Simulation summary

Formula & Case & Functional & Remark & EA [eV] \\
\hline
WMoO4 & ultrathin sheet & LDA & - & 5.65 \\
WSSe & ultrathin sheet & PBE & doubtful & 3.36 \\
SnGeSeTe & sheet, -0.8% uniaxial strain in its plane, at right angles to a shortest lattice vector & rSCAN & doubtful & 3.16 \\
CdSeMoO6 & sheet, +1.5% biaxial strain in its plane & r²SCAN & - & 5.14 \\
Bi2Te3 & ultrathin sheet & PBE & - & 4.51 \\
GeSSe & sheet & HSE06 & doubtful & 5.77 \\
InSbTe3 & sheet & HSE06@PBE & doubtful & 4.32 \\
GeSb2Se2Te2 & sheet & LDA & doubtful & 5.63 \\
Sb4SeTe5 & ultrathin sheet, +0.5% in-plane biaxial strain & RPBE & - & 4.12 \\
MgCdBr4 & sheet & HSE03 & - & 3.29 \\
WMoO6 & ultrathin sheet & PBEsol+U & doubtful & 7.47 \\
Al2SeS & ultrathin sheet, same cell size and shape as Ga2SeS & HSE06 & - & 3.76 \\
SnPtSe4 & ultrathin sheet, ΔL/L_0 = +2.4% along the in-plane direction orthogonal to a shortest lattice vector, other dimensions clamped & PBE0@PBE & - & 4.32 \\
MoSeTe & ultrathin sheet & PBE & - & 3.90 \\
Mo2SSe3 & ultrathin sheet & HSEsol & doubtful & 3.63 \\
NbReS4 & ultrathin sheet & RPBE & - & 4.45 \\
HfZrTiSe6 & sheet, +0.75% biaxial strain in its plane & PBEsol & - & 5.28 \\
InGaS2 & ultrathin sheet, +1% in-plane biaxial strain & HSE06 & doubtful & 4.13 \\
MoCl3 & ultrathin sheet & rSCAN & not the ground state & 4.92 \\
AlGa5Se6 & ultrathin sheet, -1.5% in-plane biaxial strain & HSE06@PBE & doubtful & 3.25 \\
Hf4ZrSe10 & ultrathin sheet, +4.8% in-plane biaxial strain & LDA & - & 5.21 \\
Hf3ZrSe4Te4 & ultrathin sheet, +3% in-plane biaxial strain & PBE & doubtful & 4.73 \\
TiSeTe & ultrathin sheet & r²SCAN & doubtful & 5.24 \\
Sn3Se5S & ultrathin sheet, +3% in-plane biaxial strain & HSE06@PBE & doubtful & 5.09 \\
In3GaTe4 & ultrathin sheet & PBE & - & 4.13 \\
PbO & ultrathin sheet, same cell size and shape as SnO & PBE & - & 1.84 \\
GeSe & ultrathin sheet, uniaxially strained in-plane by -0.8%, normal to a shortest lattice vector & PBE & doubtful & 3.80 \\
InSbSeTe2 & ultrathin sheet, -0.5% in-plane biaxial strain & LAK & doubtful & 4.71 \\
MnBi2Te4 & ultrathin sheet, +0.8% in-plane biaxial strain & PBE+U & - & 3.94 \\
HfPtS2Se2 & sheet, +3.2% biaxial strain in its plane & SCAN & doubtful & 5.15 \\
AuCl & ultrathin sheet, same cell size and shape as AuBr & revPBE+D3(BJ) & - & 3.69 \\
Ga4SeS5 & ultrathin sheet, same cell size and shape as Sc4SeS5 & PBE & doubtful & 3.82 \\